DFT results

Within WC, a (001) slab of PtAu in P4/nmm, No. 129 (film 8.1 angstroms in thickness) (remark: doubtful: it includes the strain energy of another functional's geometry) is found to have a surface energy γ of 1.57 J m-2.